HSEsol gives CsAu3S2 [P63/mmc] a total magnetic moment per atom of 0.00 μB/atom.

HSE06 predicts that CsHgOF [P21/m] has a total magnetic moment per atom of 0.00 μB/atom.

r²SCAN+U gives molybdenum triiodide [P63/mcm] a total magnetic moment per atom of 0.00 μB/atom.

r²SCAN+rVV10 predicts that RbLaHf2O6 [P4/mmm] has a total magnetic moment per atom of 0.00 μB/atom.

LDA predicts that Ba2Hg2O3I2 [P-1] has a total magnetic moment per atom of 0.00 μB/atom.

r²SCAN+rVV10 gives KCuTe [P63/mmc] a total magnetic moment per atom of 0.00 μB/atom.

GGA-PBE predicts that NaFe2F6 [C2/m] has a total magnetic moment per atom of 0.00 μB/atom.

r²SCAN+U predicts that iron oxychloride [Pmmn] has a total magnetic moment per atom of 0.00 μB/atom.

r²SCAN+rVV10 predicts that Cu3PtTe2I3 [P3m1] has a total magnetic moment per atom of 0.00 μB/atom.

r²SCAN predicts that SrCa5Sn3 [Imm2] has a total magnetic moment per atom of 0.00 μB/atom.

r²SCAN+rVV10 predicts that Hf3SnN [Pm-3m] has a total magnetic moment per atom of 0.00 μB/atom.

r²SCAN+U gives Li7CuFe2O10 [P-1] a total magnetic moment per atom of 0.00 μB/atom.